DFT results

compound  case  functional  remark  change in adsorption energy relative to the clean surface (positive = weaker binding) [eV]
atomic H adsorbed on Al-terminated RuAl(100) precovered with 3.1 (Cp) per nm²  1.61 nm² cell  optB88-vdW//rev-vdW-DF2  the same calculation in rev-vdW-DF2 missed its lab check on clean surfaces; the clean surface's cell may differ in width  -0.08
SiHCl$_{3}$ adsorbed on Si-terminated MnP-structured RhSi(011) (b < a < c) precovered with 7.6 Cl nm⁻²  1.58 nm² cell  r2SCAN+rVV10//rev-vdW-DF2  the same calculation in rev-vdW-DF2 missed its lab check on clean surfaces; it binds differently on the clean surface  0.21
Al(N(CH3)2)3 adsorbed on Al-terminated θ-CuAl2(001) precovered with 2.2 hfac per nm²  1.83 nm² cell, hfac: hexafluoroacetylacetonate  RPBE//rev-vdW-DF2  the same calculation in rev-vdW-DF2 missed its lab check on clean surfaces; the surface itself rearranges; the layer rearranges into a higher form than its reference, and a lower one may exist; the layer has a lower arrangement that the search missed; the search may have missed a lower arrangement of the layer; it binds differently on the clean surface  2.70
(CH$_{3}$)$_{3}$CNH$_{2}$ on ethylbenzene-modified Mo(110) (1.7 ethylbenzene molecules nm⁻²)  1.75 nm² cell, PhEt: ethylbenzene  r2SCAN+rVV10//rev-vdW-DF2  the same calculation in rev-vdW-DF2 missed its lab check on clean surfaces; the search may have missed a lower arrangement of the layer; the clean surface's cell may differ in width  0.30
CH$_{3}$OH on the Ru(0001) surface at a p-cymene precoverage of 0.6 molecules nm⁻²  1.59 nm² cell, cymene: p-cymene  rev-vdW-DF2  this method missed its lab check on clean surfaces; the clean surface's cell may differ in width  0.08
adsorbed SiH$_{4}$ on the Si-terminated tetragonal-phase MoSi$_{2}$(112) slab with a preadsorbed (CH$_{3}$)$_{3}$CN coverage of 2.4 nm⁻²  1.65 nm² cell  RPBE//rev-vdW-DF2  the same calculation in rev-vdW-DF2 missed its lab check on clean surfaces; the clean surface's cell may differ in width  0.07
SiH3Cl adsorbed on Si-terminated TaSi2(10-12) precovered with 6.5 I per nm²  1.53 nm² cell  rev-vdW-DF2  this method missed its lab check on clean surfaces; the surface itself rearranges; an adsorbed state may be short-lived; it may split as it lands; it binds differently on the clean surface  0.71
SiH3 adsorbed on Ni/Si-terminated NiSi(111) precovered with 1.9 (EtCp) per nm²  1.54 nm² cell  RPBE//rev-vdW-DF2  the same calculation in rev-vdW-DF2 missed its lab check on clean surfaces; the clean surface's cell may differ in width  0.04
SiCl$_{4}$ on Si-terminated tetragonal WSi$_{2}$(112) in the presence of preadsorbed tungsten (18.5 × 10¹⁴ atoms/cm²)  1.24 nm² cell  rev-vdW-DF2  this method missed its lab check on clean surfaces; an adsorbed state may be short-lived; it may split as it lands; the layer is metastable; it binds differently on the clean surface  -0.92
MoCl4 adsorbed on Si-terminated Mo3Si(110) precovered with 3.7 N(CH3)2 per nm²  1.35 nm² cell  rev-vdW-DF2  this method missed its lab check on clean surfaces; the layer rearranges into a higher form than its reference, and a lower one may exist; it may split as it lands; the search may have missed a lower arrangement of the layer  0.51
Ti(CH3CH(CH3)O)4 adsorbed on Si-terminated C54-TiSi2(111) precovered with 2.8 CH3CH(CH3)O per nm²  1.82 nm² cell  r2SCAN+rVV10//rev-vdW-DF2  the same calculation in rev-vdW-DF2 missed its lab check on clean surfaces; the surface itself rearranges; the search may have missed a lower arrangement of the layer; the clean surface was searched harder than the layer; it binds differently on the clean surface  1.03
Al(C$_{2}$H$_{5}$)$_{3}$ adsorbed on (110)-oriented, Al/Rh-terminated RhAl after prior adsorption of 5.9 Cl atoms per nm²  1.01 nm² cell  r2SCAN+rVV10//rev-vdW-DF2  the same calculation in rev-vdW-DF2 missed its lab check on clean surfaces; the layer rearranges into a higher form than its reference, and a lower one may exist; it may split as it lands; it binds differently on the clean surface  0.77
atomic Co adsorbed on Al/Co-terminated CoAl(110) precovered with 2.2 I per nm²  0.91 nm² cell  r2SCAN+rVV10//rev-vdW-DF2  the same calculation in rev-vdW-DF2 missed its lab check on clean surfaces; the energy of spin polarization is rev-vdW-DF2's; the program warned about an electronic state; the slab's lower magnetic state isn't used  0.04
adsorbed Si$_{3}$H$_{8}$ on the mixed Co/Si-terminated (100) surface of CoSi with an ethylcyclopentadienyl (EtCp) precoverage of 1.9 per nm²  1.56 nm² cell  r2SCAN+rVV10//rev-vdW-DF2  the same calculation in rev-vdW-DF2 missed its lab check on clean surfaces; it may split as it lands; an adsorbate has partly split; an adsorbed state may be short-lived; the slab's lower magnetic state isn't used; the clean surface's cell may differ in width  0.62
RhCl(PF3)2 on NH-precovered Rh(211) (7.9 NH/nm²)  supercell area of 1.78 nm²  r2SCAN+rVV10//rev-vdW-DF2  the same calculation in rev-vdW-DF2 missed its lab check on clean surfaces; an adsorbed state may be short-lived; it may split as it lands; a bond is so stretched that an adsorbate may be little more than its pieces; the slab's lower magnetic state isn't used  2.19
NbBr5 adsorbed on Si-terminated NbSi2(10-12) precovered with 3.3 N(CH3)2 per nm²  1.53 nm² cell  RPBE//rev-vdW-DF2  the same calculation in rev-vdW-DF2 missed its lab check on clean surfaces; the layer rearranges into a higher form than its reference, and a lower one may exist; it may split as it lands; an adsorbed state may be short-lived; the search may have missed a lower arrangement of the layer  2.22